DFT results

According to GFN1-xTB (tight binding), Ti₃VC₂N₂ (Cm, monoclinic) has a K0 of 248 GPa.

At the PBE+D3(BJ) level, Bi2Sb2Se3Te3 (R3m) (-1% uniaxial strain along [1-100]) shows a calculated electronic band gap of 0.22 eV.

At the DFT (PBEsol) level, MgZn2O3 (P3m1) (-3% uniaxial strain along [1-100]) shows a V/N of 11.8 A^3/atom.

According to DFT (PBEsol), ScCu₂InO₄ (C2/m, monoclinic) (remark: without LO-TO splitting) has a highest-frequency Γ mode without LO–TO splitting of 676 cm⁻¹.